Computed values

r2SCAN predicts that wurtzite LiBr has a minimum principal converse piezoelectric coefficient d with the field along the polar axis of -8.0 pC/N, a highest piezoelectric coupling k² for thickness-shear vibration of 8.9 %, a maximum effective transverse piezoelectric coefficient e31,f of 0.27 C/m2 and a maximum energy harvesting figure of merit e31,f²/ε of 1.6 GPa.